Computed values

According to HISS, an O vacancy near the interface of SiO2 on the polar faces of 4H-SiC (3.1 Å into the amorphous SiO2 from interface 1, the Si face, (0001), of 4H-SiC against SiO2, total charge 0, reaction: Si-Si + NH3 → Si-NH2 + H-Si) (remark: one path at one site in one model; the bonds that change differ from those named; an end point may not be fully relaxed; the products have a lower arrangement; not checked against measurements) has an Ea,rev of 2.05 eV. At the r2SCAN+rVV10 level, the band of the O-H stretch of weakly hydrogen-bonded OH bonded to Si (the highest in wavenumber of 3 such; one mode per cell) at the reacting site after the step Hf-O-H* + HfCl4 → Hf-O-HfCl3* + HCl (earlier: HfCl4 binds at O-H and loses Cl as HCl, then H2O replaces the grafted group's Cl with OH, releasing HCl (three times)) on Q³ α-cristobalite SiO₂(101) surface (4.9 SiOH nm⁻²) (in-plane cell area of 1.6 nm²) (remark: the product may have lower forms) shows a mean length of the bonds involved in the stretch of 0.966 angstrom, a Cartesian interatomic force constant along the bond of 48.2 eV/Å² and a hydrogen-bonding distance r(H···O) of 2.58 angstrom. At the r2SCAN level, a Ga-site vacancy close to the interface of Si₃N₄ on the polar Al₀.₂₅Ga₀.₇₅N faces (3.2 Å inside Al₀.₂₅Ga₀.₇₅N from interface 1, where its (0001) metal face meets Si₃N₄) (remark: one site in one model; shallow levels aren't counted; the defect moves or rebonds away from this site) shows a preferred charge state in the p-type limit (Fermi level at the Al₀.₂₅Ga₀.₇₅N VBM) of 3 e and a stable charge state for the Fermi level at the Al₀.₂₅Ga₀.₇₅N conduction band minimum of -3 e. At the harmonic transition-state theory on r2SCAN+rVV10//rev-vdW-DF2 level, the surface reaction (CH₃)₂NNH₂_ads → CH₃N(CH₂)NH₂_ads + H_ads on Rh(111) with 6.0 × 10¹⁴ cm⁻² of preadsorbed Cl (in-plane cell area 1.01 nm²) (remark: the same calculation in rev-vdW-DF2 missed its lab check on clean surfaces' barriers; any barrier to entering the layer is left out; the slab's lower magnetic state isn't used; may be too fast, as any rise to the separated fragments isn't counted) shows a log₁₀ of the reaction probability per gas-surface collision at 300 °C, without blocking by the layer of 0.0. According to HSE06 on r2SCAN geometries, an O atom (bonded to 1 In, 2 Ga and 1 Zn; 3.19 Å from the defect) at an O vacancy with one H 3.9 Å away (charge -1; as H on metal; the missing O was bonded to 1 In, 2 Ga and 1 Zn; the metals nearest to the vacant site are Ga at 1.8 Å, In at 2.0 Å, In at 2.2 Å, Zn at 2.5 Å and In at 3.2 Å) in amorphous oxide with a metal composition of In:Ga:Zn = 1:2:1 (remark: such values missed their lab check; a learned potential made the glass; the structure isn't a minimum in HSE06; metals trap two of the electrons, and in HSE06 such forms are almost never as stable as charge +1) has a nuclear quadrupole coupling constant C_Q of ¹⁷O of 2.20 MHz. At the HSE06 on r2SCAN geometries level, a Ga atom (bonded to 4 O at 1.83 to 1.88 Å) (the higher in coupling of 2 such) in a-Ga₂O₃ (quenched, defect-free, sample ID 5) (remark: such values missed their lab check; a learned potential made the glass) shows a NQCC C_Q for Ga-71 of 12.2 MHz. At the r2SCAN level, the recoil ejection of CuO from the surface of clean Cu(111) surface after addition of 6.1 O/nm² (kick along the outward normal to the group CuO as a whole with ligands that it shared with its neighbours, which has 9 Cu-Cu and 2 O-Cu bonds to the surface and whose Cu lies 1.13 Å below the highest atom, 0.66 nm² cell at 0 K) shows a mean Cu-Cu bond length between it and the surface before the kick of 2.53 angstrom, a mean d_O-Cu to the surface prior to the kick of 1.87 angstrom, a d_Cu–O (intragroup, before kick) of 1.87 angstrom, a net charge of the group from Bader analysis before the impulse of -0.64 e, a pre-kick Bader charge of the kicked Cu of 0.29 e and an avg. Bader charge (bonded Cu neighbors, pre-kick) of 0.20 e. At the PBE0-D3(BJ)/SMD//B3LYP-D4 with no outer waters and a literature proton hydration energy level, the [VCl₅(H₂O)]/[VCl₅(H₂O)]⁻ couple in aqueous solution (remark: the same calculation in ωB97M-V/SMD missed its lab check; the method's mean absolute error on like measurements is 0.38 V) shows a standard-state reduction potential referenced to SHE of 2.35 V. At the r2SCAN + one-dimensional multiphonon theory with HSE06 coupling level, substitutional Ag on the Zr site (AgZr) in monoclinic ZrO₂ in P2₁/c, no. 14 (spin state with total moment 0 μB for defect charge -1 and 1 μB for defect charge -2) (remark: the host also self-traps holes; other routes probably dominate; such values missed their lab check badly, and real capture can be far faster) shows a direct NMP hole capture cross section, 300 K, charge state -2 of 2.1e-15 cm². According to LAK with a full core hole on r2SCAN geometries, an O atom (of a hydroxyl; neighbours Ga at 1.91 Å (which has 5 O), In at 2.16 Å (6 O); H at 0.979 Å; 0.98 Å from the defect) at interstitial H (charge +1; as a hydroxyl; nearest metals Ga at 2.4 Å, Ga at 2.7 Å, In at 2.7 Å, Zn at 2.8 Å and Ga at 2.9 Å) in amorphous In-Ga-Zn oxide (In:Ga:Zn = 2:3:1) (1 eV broadening, energy scale calibrated to ZnO's measured peak) (remark: such values missed their lab check; a learned potential made the glass) has an O K-edge onset energy (σ = 0.25 Mb) of 533.88 eV, a spectral centroid Ec of the oxygen K-edge absorption in the range 528 to 548 eV of 539.54 eV, an energy position of peak 1 of 3 in the O K-edge X-ray absorption near-edge structure of 535.9 eV, an E_peak (O K-edge XAS, 2nd of 3 peaks) of 538.5 eV and an O K-edge XAS peak energy E_peak (3rd of 3) of 544.7 eV. At the harmonic transition-state theory on r2SCAN+rVV10//rev-vdW-DF2 level, HCOOH(ads) → HCO(ads) + OH(ads) on Ir(211) at an acac precoverage of 1.6 nm⁻² (1.82 nm² cell, acac: acetylacetonate) (remark: the same calculation in rev-vdW-DF2 missed its lab check on clean surfaces' barriers; the layer has a lower arrangement that the search missed; counts from the reactant's rearranged layer; the top may be too high, as its layer is in a higher form than the reactant's; the search may have missed a lower arrangement of the layer) shows a base-10 logarithm of the per-site reverse rate constant in s⁻¹ at 300 °C and unit coverages of -2.5. At the HSE06-D3(BJ)//r2SCAN+rVV10 level, the ligand transfer F* + Al(CH3)3 → CH3* + AlF(CH3)2, which hands CH3 to a top In atom (originally bonded to 3 O and 3 F; already with 2 CH3 in place of as many F; already 2.7 Å from its original site) on fluorinated bixbyite In₂O₃(111) with 3.4 F/nm² (surface area of 1.78 nm² per cell) (remark: not checked against measurements; other bonds change too) shows a ΔE_rxn (separated reactants → separated products) of -0.70 eV, an E(adsorbed products) − E(separated reactants) of -3.54 eV and a reaction energy of the product desorption step of 2.85 eV. According to r2SCAN on r2SCAN+rVV10 geometries, a W atom (in F4W; bonded to 4 F, and to 3 O of the surface) of the adsorbed product of the step O-H* + O-WF5* → (O)2WF4* + HF (earlier: WF6 binds at O-H and loses F as HF) on α-Al₂O₃ (0001) (hydroxylated, bridging OH: 15.3 nm⁻²) (0.73 nm⁻² coverage) (remark: the product may have lower forms) has an atoms-in-molecules (AIM) charge on W in the ground state of 3.27 e. According to binary-encounter-Bethe (BEB) theory on Hartree-Fock orbitals with an ωB97M-V threshold, gaseous AlO2 (name: aluminium dioxide) (remark: this method missed its lab check) has a peak value of the total electron ionisation cross-section Q_ion of 5.73 Å². At the r2SCAN level, Nb at the coincidence interface of Cu(111) with bcc Ta(110) (one solute atom per 0.78 nm², matched at 14:10 surface cells, rotated by 10.2°, Ta strained by 3.1% and -2.7%) (remark: not checked against measurements; an idealized interface, with no sites tried inside the Ta) shows a ΔE_seg for the most stable segregation site, bulk Cu substitutional reference (negative = attractive) of -0.82 eV. At the HISS level, interstitial H near the interface of SiO2 on relaxed Si0.25Ge0.75(001) (0.4 Å into the Si0.25Ge0.75 from interface 1, bonded to 2 Si at charge +1, bonded to 1 Si at charge -1) (remark: one site in one model; shallow levels aren't counted; its rebonding leaves an atom further out short of a bond) shows a preferred charge state in the p-type limit (Fermi level at the Si₀.₂₅Ge₀.₇₅ VBM) of 1 e and a stable charge state for the Fermi level at the Si₀.₂₅Ge₀.₇₅ conduction band minimum of -1 e. At the HSE06 level, Ge on Al's site next to interstitial N in wurtzite AlN in P63mc (charge +1, spin 1/2, about Cs symmetry, nucleus: N with 1 N at 1.34 Å, 1 Ge at 1.83 Å and 1 Al at 1.88 Å, part of the defect and with the most spin) shows an a_iso(¹⁴N) of 22.0 MHz, a ¹⁴N anisotropic hyperfine constant b (A∥ = a + 2b) of 30.0 MHz, a ¹⁴N NQCC of -2.72 MHz, an asymmetry parameter of the electric-field-gradient (EFG) tensor of 0.37, a net unpaired spin inside the atomic Voronoi polyhedron of 0.568 electrons and a s contribution to the site's PAW-sphere spin magnetisation of 0.015 electrons. At the r2SCAN level, an O atom (bonded to 2 In and 1 Ga; 2.89 Å from the defect) at an O vacancy holding two H (charge 0; as two H on metals; the missing O was bonded to 1 In and 2 Ga; nearest metals Ga at 1.9 Å, Ga at 2.0 Å, In at 2.5 Å, In at 3.1 Å and In at 3.3 Å) in indium gallium oxide (amorphous, 2 In per 1 Ga) (remark: such values missed their lab check; a learned potential made the glass; the sign means little, as η is near 1) shows a nuclear quadrupole coupling constant C_Q of ¹⁷O of 5.12 MHz and an EFG tensor asymmetry of 0.90. At the HSE06 on r2SCAN geometries level, a Zn atom (neighbours O at 1.96 and 1.97 Å; H at 1.64 Å; nearest metal Zn at 2.73 Å; 1.47 Å from the defect) at an O vacancy with one H 2.3 Å away (charge -1; as H on metal; the missing O was bonded to 1 In and 2 Zn; the metals nearest to the vacant site are Zn at 1.5 Å, Zn at 1.6 Å, In at 1.8 Å, In at 3.0 Å and In at 3.7 Å) in indium zinc oxide (amorphous, 5 In per 1 Zn) (remark: such values missed their lab check; a learned potential made the glass; it may ionize in a larger cell; metals trap two of the electrons, and in HSE06 such forms are almost never as stable as charge +1) shows a ⁶⁷Zn quadrupolar coupling constant C_Q of 8.5 MHz and an EFG tensor asymmetry of 0.83. At the r2SCAN level, interstitial P diffusion in Ru₂Al₃ in I4/mmm, no. 139 (highest saddle point for 3D diffusion, P coordinated by 2 Al and 4 Ru, host Al displaced from lattice sites) shows a QTAIM atomic charge q(P) of -0.97 e and a volume of the P atom's Bader basin of 14.2 Å^3. According to binary-encounter-Bethe (BEB) theory on G0W0 levels//ωB97X-D3(BJ), gaseous TiCl3(OH) (name: trichloro(hydroxo)titanium) (remark: not checked against measurements) has a Maxwellian-averaged ionization rate coefficient at an electron temperature of 2 eV of 2.3e-16 m³/s, a Maxwellian-averaged ionization rate coefficient at an electron temperature of 3 eV of 2.5e-15 m³/s, a Maxwellian-averaged ionization rate coefficient at an electron temperature of 5 eV of 1.9e-14 m³/s and a Maxwellian-averaged ionization rate coefficient at an electron temperature of 10 eV of 1e-13 m³/s. At the DD-PBE0 on HSE06 geometries level, Cd on Ga's site next to In on Ga's site in wurtzite GaN in P63mc (charge +1, spin 1, about C1 symmetry, nucleus: Ga with 4 N at 1.93 to 1.95 Å, 5.19 Å from the atom with the most spin) shows a CQ(⁶⁹Ga) of 11.3 MHz and a net unpaired spin inside the atomic Voronoi polyhedron of -0.002 electrons. According to r2SCAN molecular dynamics, one impact of a neutral 4 eV Xe atom on bare Pt(111) (incident at 45° from the normal, on a line that passes 1.61 Å from Pt at the top and 0.84 Å from Pt at the top, slab at 0 K, depths below the host's highest atom, negative above it) (remark: one trajectory, not a mean) has a slab kinetic energy at 436.4 fs of 0.50 eV and a slab kinetic energy at 478.4 fs of 0.40 eV. According to HSE06, Ca on Hf's site next to a vacancy of O in monoclinic HfO2 in P21/c (on the O site with 3 Hf neighbours at a mean 2.08 Å, net spin 0 μB at charge 0 and 1 μB at charge -1, in a metastable form at charge -1) (remark: the host also self-traps holes; such barriers missed their lab check, and real ones can be far lower) has a classical hole capture barrier at charge -1 from the configuration coordinate diagram of 2.28 eV and a Marcus barrier for valence-band hole capture by the -1 charge state of 1.72 eV.